DFT results

intermetallic Zr₂Ir (space group I4/mcm) / r2SCAN meta-GGA / E_form -0.7 eV per atom